According to PBEsol, tetragonal (P42/nmc) ZrO2 with In on 12.5% of the cation sites and Nb on 12.5% of the cation sites (stress-free, one quasi-random Zr24In4Nb4O64 cell) (remark: the same calculation in r2SCAN+rVV10 missed its lab check; functionals disagree widely) has a mean static permittivity (at fixed strain) of 70.0, a lowest principal static permittivity (at fixed strain) of 19.6, a middle principal static permittivity (at fixed strain) of 69.3 and a highest principal static permittivity (at fixed strain) of 121.1.
At the B3LYP-D4/C-PCM level, the intermediate in the aqueous cleavage of the Si-Cl bond of SiH2(SiH3)-Cl (a cluster model of silicon after a halogen's etch) by water (helped by HF) (3 further explicit waters, etchant at 1 mol/L, associative path; at this point: adduct) shows a Si-Cl distance (bond to the leaving group) of 2.517 Å, a Si-O distance (new bond) of 1.879 Å and an angle between the new bond and the bond to the leaving group of 175 degrees.
According to DD-PBE0 on HSE06 geometries, Sn on the Zr site in monoclinic ZrO2 (P2_1/c) (charge +1, spin 1/2, about C1 symmetry, nucleus: Zr with 7 O at 2.04 to 2.25 Å, 2.22 Å from the atom with the most spin) (remark: the isotropic part lacks core polarization) has an axial ⁹¹Zr hyperfine coupling b (A∥ = a + 2b) of 0.45 MHz.
At the PBE0-D3(BJ)//ωB97X-D3(BJ) level, the gas-phase dissociative ionization e⁻ + WOF4(NHMe2) → WOF3(NHMe2) + F⁺ + 2 e⁻ (remark: not checked against measurements) shows a thermochemical threshold energy at 0 K of 22.29 eV.
At the r2SCAN on HSE06 geometries level, Sn on Hf's site in monoclinic HfO2 (P21/c) (charge -1, spin 1/2, about C1 symmetry, nucleus: O with 2 Hf at 2.02 to 2.10 Å and 1 Sn at 2.09 Å, 2.09 Å from the atom with the most spin) (remark: this charge is never the stable one) shows a quadrupole coupling eQVzz/h of ¹⁷O of -2.58 MHz and a net spin on the atom (in its Voronoi cell) of 0.066 electrons.
According to r2SCAN-D4//ωB97X-D3(BJ), the gas-phase dissociative electron attachment e⁻ + TiF4(C2H4) → TiF3(C2H4)⁻ + F (remark: not checked against measurements) has a thermochemical threshold energy at 0 K of 3.52 eV.
According to optB88-vdW//r2SCAN+rVV10, the reaction N-H* + BuCCH → N-(BuCCH·H)* (BuCCH = 1-hexyne) on amorphous Si3N4 with 4.3 NH2 and 4.3 NH per 100 Å² of surface (supercell area of 1.16 nm²) (remark: r2SCAN+rVV10 missed its lab check on barriers; its edge-sharing tetrahedra may be unusually reactive; one patch of a glass that a learned potential made; the slab has a lower form) has an activation barrier (from the adsorbed state) of 1.72 eV and a transition-state energy (relative to the separated reactants) of 0.84 eV.
According to ωB97M-V/SMD//B3LYP-D4 with no outer waters, Cu(H2O)4+ + CH5N = Cu(CH5N)(H2O)3+ + H2O (aqueous) (ligand, in any protonation state: methylamine) (remark: this method missed its lab check; the method's mean absolute error on like measurements is 8.1 log units) has a log10 of the binding constant at 25 °C of 6.0 and a standard Gibbs energy of reaction at 25 °C of -34.0 kJ/mol.